DFT results

Within SevenNet-l3i5 (machine-learned potential), Ru2IrCo in I4/mmm is found to have a shear modulus (Hill average) of 91.56 GPa, a Young's modulus (Hill average) of 248.6 GPa, an elastic constant C11 of 358.0 GPa, an elastic constant C12 of 261.7 GPa, an elastic constant C13 of 251.2 GPa and an elastic constant C33 of 368.4 GPa.
Within PBEsol, rhombohedral Sn₂S₃Te in R3̄m is found to have a shear modulus (Hill average) of 19.67 GPa, a Young's modulus (Hill average) of 50.21 GPa, an elastic constant C11 of 59.15 GPa, an elastic constant C12 of 24.26 GPa, an elastic constant C13 of 23.15 GPa and an elastic constant C33 of 80.52 GPa.
Within PET-OMat-S (machine-learned potential), triclinic WTa₂HfO₈ in P1̄ (remark: doubtful: it relaxed to a cell whose proportions differ from the given one's by over 8%) is found to have a shear modulus (Hill average) of 81.89 GPa, a Young's modulus (Hill average) of 216.9 GPa and a highest zone-centre vibration of the computed cell of 691.0 cm⁻¹.
Within EAM (force field), orthorhombic Pt₅PdFe₂ in Fmmm is found to have a shear modulus (Hill average) of 69.42 GPa, a Young's modulus (Hill average) of 191.5 GPa, a highest zone-centre vibration of the computed cell of 213.3 cm⁻¹ and an energy of mixing from FePd3 and FePt3 in the Pmmm structure of 5.643 meV/atom.